Simulation summary

Crystal; Space group; Method; Calculated band gap [eV]
double perovskite barium lutetium tantalate; -; DD-r2SCANH with spin-orbit coupling; 5.89
orthorhombic Rb2RhH5 (rubidium rhodium hydride); Fmm2, #42; r2SCAN meta-GGA; 1.69
triclinic As5S6Cl7; P1, #1; r2SCAN+D4; 1.85
rhombohedral Pb2FeOsO6 (lead iron osmium oxide); R3, #146; r2SCAN+rVV10; 0.66
monoclinic Sr2GeS4; P2_1, #4; HSE06 hybrid DFT; 3.60
tetragonal LiCa2AuN2 (lithium calcium gold nitride); P4_2/mnm, #136; HSE06 hybrid DFT; 1.75
orthorhombic TaI2Cl2; Immm, #71; HSE06 hybrid DFT; 2.00
orthorhombic BaAuF (barium gold fluoride); Pnma, #62; HSE06 hybrid DFT; 0.95
TlPb3; Pm-3m; r2SCAN meta-GGA; 0.00
cubic WXe2Cl6; Fm-3m, #225; HSE06 hybrid DFT; 2.70
KPbAs; P63mc; GGA-PBE; 0.46
tetragonal Rh4FeTiSc2B2; P4/mbm, #127; r2SCAN meta-GGA; 0.00
tetragonal intermetallic LaAgZn3; I4mm, #107; r2SCAN meta-GGA; 0.00
InOI; Pmmn; r2SCAN+rVV10; 1.51
triclinic Si2H5Cl2; P1, #1; r2SCAN+D4; 5.31
hexagonal Pt2B (platinum boride); P6_3/mmc, #194; GGA-PBE; 0.00
Rb2PtI4Cl2; I4/mmm; HSE06 hybrid DFT; 1.09
monoclinic lithium stannate; C2/c, #15; r2SCAN meta-GGA; 3.50
CePdGa6; P4/mmm; GGA-PBE; 0.00
monoclinic Li4CuCl5 (lithium copper chloride); C2/m, #12; HSE06 hybrid DFT; 4.67
orthorhombic intermetallic BaCaSn; Pnma, #62; HSE06 hybrid DFT; 0.63
rhombohedral Fe2CoSiO6; R3, #146; r2SCAN+U; 1.67
ammonium fluoride-I; -; GGA-PBE; 5.94
Tl2SrO4; Pnma; HSE06 hybrid DFT; 1.23